First-principles data

r2SCAN meta-GGA gives Ga5P2As2Sb (space group R3m) a crystallographic density D$_{x}$ of 4.953 g/cm³, an avg. NN distance r$_{NN}$ of 2.420 Å, a length of lattice vector a of 4.012 Å, a lattice parameter c of 49.22 Å and a mean distance d$_{avg}$ of the 4 nearest atoms from the Ga site of 2.460 Å.
r2SCAN meta-GGA predicts that BaCa (space group Cmmm) has a crystallographic density D$_{x}$ of 2.784 g/cm³, an avg. NN distance r$_{NN}$ of 4.099 Å, a length of lattice vector a of 5.052 Å, a b of 6.456 Å, a lattice parameter c of 6.487 Å and a mean distance d$_{avg}$ of the 8 nearest atoms from the Ca site of 4.105 Å.
r2SCAN meta-GGA predicts that AsCaK (space group P4/nmm) has a crystallographic density D$_{x}$ of 2.552 g/cm³, an avg. NN distance r$_{NN}$ of 3.072 Å, a length of lattice vector a of 5.110 Å, a lattice parameter c of 7.679 Å and a mean distance d$_{avg}$ of the 5 nearest atoms from the As site of 3.024 Å.
DFT (PBEsol) gives Mg$_{2}$Sn$_{3}$ (space group R-3m) a crystallographic density D$_{x}$ of 5.534 g/cm³, an avg. NN distance r$_{NN}$ of 3.137 Å, a length of lattice vector a of 3.314 Å, a lattice parameter c of 38.32 Å and a mean distance d$_{avg}$ of the 12 nearest atoms from the Sn site of 3.272 Å.
r2SCAN meta-GGA gives OsV$_{4}$W (space group Cmmm) a crystallographic density D$_{x}$ of 11.72 g/cm³, an avg. NN distance r$_{NN}$ of 2.603 Å, a length of lattice vector a of 4.254 Å, a b of 9.036 Å, a lattice parameter c of 4.258 Å and a mean distance d$_{avg}$ of the 8 nearest atoms from the Os site of 2.610 Å.
DFT (PBEsol) gives Cl$_{8}$CsRb$_{3}$ (space group Cm) a crystallographic density D$_{x}$ of 2.639 g/cm³, an avg. NN distance r$_{NN}$ of 2.704 Å, a length of lattice vector a of 18.16 Å, a b of 6.192 Å, a lattice parameter c of 8.495 Å and an angle β between the conventional lattice vectors a and c of 117.6 °.
HSE06 hybrid DFT gives As$_{2}$Fr$_{4}$Zn (space group R-3m) a crystallographic density D$_{x}$ of 5.391 g/cm³, an avg. NN distance r$_{NN}$ of 3.146 Å, a length of lattice vector a of 6.411 Å, a lattice parameter c of 28.75 Å and an average distance from the As site to its first coordination shell of 2.317 Å.
r2SCAN meta-GGA predicts that BaO$_{4}$PtRb$_{2}$ (space group I-4m2) has a crystallographic density D$_{x}$ of 6.332 g/cm³, an avg. NN distance r$_{NN}$ of 2.263 Å, a length of lattice vector a of 6.463 Å, a lattice parameter c of 7.124 Å and an average distance from the Rb site to its first coordination shell of 2.828 Å.
r2SCAN+rVV10 predicts that S$_{5}$Sn$_{3}$Te (space group P3m1) has a crystallographic density D$_{x}$ of 4.840 g/cm³, an avg. NN distance r$_{NN}$ of 2.623 Å, a length of lattice vector a of 3.722 Å, a lattice parameter c of 18.41 Å and an average distance from the Sn site to its first coordination shell of 2.590 Å.
Experimentally, InS (Pnnm) has a density of 5.18 g/cm³. r2SCAN+D3(BJ) gives indium monosulfide (space group I4/mmm) a crystallographic density D$_{x}$ of 5.548 g/cm³, an avg. NN distance r$_{NN}$ of 2.521 Å, a length of lattice vector a of 3.960 Å, a lattice parameter c of 11.22 Å and a shortest interatomic distance involving In of 2.521 Å.
r2SCAN meta-GGA predicts that Nb$_{3}$Ru (space group P4/mmm) has a crystallographic density D$_{x}$ of 9.361 g/cm³, an avg. NN distance r$_{NN}$ of 2.787 Å, a length of lattice vector a of 3.221 Å, a lattice parameter c of 6.495 Å and an average distance from the Nb site to its first coordination shell of 2.946 Å.
r2SCAN meta-GGA predicts that Al$_{4}$As$_{2}$InN$_{3}$ (space group I-4m2) has a crystallographic density D$_{x}$ of 4.548 g/cm³, an avg. NN distance r$_{NN}$ of 2.111 Å, a length of lattice vector a of 3.545 Å, a lattice parameter c of 24.09 Å and a mean distance d$_{avg}$ of the 4 nearest atoms from the N site of 1.984 Å.